First-principles data

Q: What does r²SCAN give for rhombohedral GdAu3Al7 (R-3c)?
A: The mean Bader charge on gadolinium atoms is 1.58 e, the mean Bader charge on gold atoms is -3.64 e and the mean Bader charge on aluminum atoms is 1.33 e.

Q: What does r2SCAN+rVV10 give for monoclinic Ag3Bi2GeTe6 (C2/m)?
A: The mean Bader charge on silver atoms is 0.22 e, the mean Bader charge on bismuth atoms is 0.74 e, the mean Bader charge on germanium atoms is 0.44 e and the mean Bader charge on tellurium atoms is -0.43 e.

Task: estimate the r²SCAN result for hexagonal KTlSc2S4 (P-6m2).
Answer: mean Bader charge on potassium atoms 0.80 e, mean Bader charge on thallium atoms 0.62 e, mean Bader charge on scandium atoms 1.89 e and mean Bader charge on sulfur atoms -1.30 e

Q: What does r2SCAN+U give for monoclinic Tl2AcPu3O12 (C2/m)?
A: The mean Bader charge on thallium atoms is 0.85 e, the mean Bader charge on actinium atoms is 2.36 e, the mean Bader charge on plutonium atoms is 2.73 e and the mean Bader charge on oxygen atoms is -1.02 e.

Task: estimate the r²SCAN result for hexagonal La3GaCrS7 (P63).
Answer: mean Bader charge on lanthanum atoms 1.95 e, mean Bader charge on gallium atoms 1.31 e, mean Bader charge on chromium atoms 1.19 e and mean Bader charge on sulfur atoms -1.19 e

Task: estimate the r²SCAN result for tetragonal AgIn5 (P4/mmm).
Answer: mean Bader charge on silver atoms -0.29 e and mean Bader charge on indium atoms 0.06 e

Q: What does r²SCAN give for orthorhombic ZnUO4 (Cmmm)?
A: The mean Bader charge on zinc atoms is 1.43 e, the mean Bader charge on uranium atoms is 3.01 e and the mean Bader charge on oxygen atoms is -1.11 e.

Q: What does r2SCAN+rVV10 give for trigonal CdNpI6 (P-31m)?
A: The mean Bader charge on cadmium atoms is 0.85 e, the mean Bader charge on neptunium atoms is 1.88 e and the mean Bader charge on iodine atoms is -0.46 e.

Task: estimate the r²SCAN result for V4CrRu5 (P4/mmm).
Answer: mean Bader charge on vanadium atoms 1.14 e, mean Bader charge on chromium atoms 0.70 e and mean Bader charge on ruthenium atoms -1.05 e

Task: estimate the r²SCAN result for tetragonal Y2Ir5GaB2 (P4/mbm).
Answer: mean Bader charge on yttrium atoms 1.74 e, mean Bader charge on iridium atoms -0.82 e, mean Bader charge on gallium atoms 0.59 e and mean Bader charge on boron atoms 0.01 e

Q: What does r²SCAN give for orthorhombic BaRhIn3 (Pnma)?
A: The mean Bader charge on barium atoms is 1.14 e, the mean Bader charge on rhodium atoms is -1.03 e and the mean Bader charge on indium atoms is -0.04 e.

Q: What does r2SCAN+rVV10 give for triclinic AgSbP2S6 (P-1)?
A: The mean Bader charge on silver atoms is 0.46 e, the mean Bader charge on antimony atoms is 1.32 e, the mean Bader charge on phosphorus atoms is 1.32 e and the mean Bader charge on sulfur atoms is -0.74 e.

Q: What does r²SCAN give for cubic Li2AgSb (F-43m)?
A: The mean Bader charge on lithium atoms is 0.87 e, the mean Bader charge on silver atoms is -0.50 e and the mean Bader charge on antimony atoms is -1.25 e.

Task: estimate the r2SCAN+U result for orthorhombic Ba2YCu3O6F (Pmmm).
Answer: mean Bader charge on barium atoms 1.57 e, mean Bader charge on yttrium atoms 2.24 e, mean Bader charge on copper atoms 1.09 e, mean Bader charge on oxygen atoms -1.31 e and mean Bader charge on fluorine atoms -0.78 e

Task: estimate the r²SCAN result for orthorhombic Mg5HfRh6 (Cmmm).
Answer: mean Bader charge on magnesium atoms 1.59 e, mean Bader charge on hafnium atoms 1.63 e and mean Bader charge on rhodium atoms -1.59 e

Task: estimate the r²SCAN result for HfZr3Bi2P2 (P3m1).
Answer: mean Bader charge on hafnium atoms 1.60 e, mean Bader charge on zirconium atoms 1.55 e, mean Bader charge on bismuth atoms -1.16 e and mean Bader charge on phosphorus atoms -1.96 e